Calculated properties

PBEsol on HSE06 geometries gives a Nb-for-Al substitution in α-alumina (charge 0, spin 1, about C3 symmetry, nucleus: Al with 6 O at 1.82 to 1.99 Å, 3.24 Å from the atom with the most spin, mean of 3 alike) a quadrupole coupling eQVzz/h of ²⁷Al of -3.37 MHz and a net spin on the atom (in its Voronoi cell) of 0.006 electrons.

PBEsol on HSE06 geometries gives Pt on Al's site in wurtzite AlN (P63mc) (charge +1, spin 1, about C3v symmetry, nucleus: Al with 4 N at 1.87 to 1.89 Å, 3.18 Å from the atom with the most spin, mean of 6 alike) a quadrupole coupling eQVzz/h of ²⁷Al of -2.57 MHz and a net spin on the atom (in its Voronoi cell) of 0.016 electrons.